We ran DFT-r2SCAN on trigonal V14Ta3S32 [P-3m1] and found that its ΔEf is -1.10 eV/atom. When trigonal Hf4CuS8 [P3m1] is calculated with DFT-r2SCAN, the ΔEf is -1.62 eV/atom. We ran r2SCAN+rVV10 on triclinic AlZn12MgLiGeF32 [P1] and found that its ΔEf is -2.78 eV/atom. We ran DFT-HSE06 on tetragonal perovskite strontium tin oxide and found that its ΔEf is -2.27 eV/atom. When cubic Th2Rh2O7 [Fd-3m] is calculated with r2SCAN+U, the ΔEf is -2.61 eV/atom. When rhombohedral Bi2Ba5Te2 [R3] is calculated with r2SCAN+rVV10, the ΔEf is -1.57 eV/atom. When cubic Ru4Nd3Ge13 [Pm-3n] is calculated with DFT-r2SCAN, the ΔEf is -0.42 eV/atom. We ran DFT-r2SCAN on tetragonal Hf3Ba4O10 [I4/mmm] and found that its ΔEf is -3.56 eV/atom.